rock-salt CaO [Fm-3m], ε_biax = +2.4% in the (001) plane by r2SCAN => mh* (harmonic average over directions) 0.894 m_e, strain energy Es 11.23 meV atom⁻¹, average in-plane stress (tensile positive) 5.401 GPa